HSE06 predicts that a P–Mg defect pair (P_N–Mg_Ga) in wurtzite gallium nitride (P63mc) (charge 0, spin 1/2, about C3v symmetry, nucleus: Ga with 4 N at 1.91 to 1.96 Å, 3.74 Å from the atom with the most spin, mean of 6 alike) (remark: the isotropic part lacks core polarization) has an A_iso(⁶⁹Ga) of -7.72 MHz and a ⁶⁹Ga anisotropic hyperfine parameter b (A∥ = a + 2b) of 0.25 MHz.
DD-PBE0 on HSE06 geometries gives Mg on Ga's site next to interstitial Ga in beta-Ga2O3 (C2/m) (charge +1, spin 1/2, on the Ga site with 6 O at a mean 2.00 Å, about C1 symmetry, nucleus: Ga with 4 O at 1.82 to 2.02 Å and 1 Ga at 2.48 Å, part of the defect, 2.48 Å from the atom with the most spin) (remark: this charge is never the stable one; the isotropic part lacks core polarization) an A_iso(⁶⁹Ga) of 753 MHz and a ⁶⁹Ga anisotropic hyperfine parameter b (A∥ = a + 2b) of 48.2 MHz.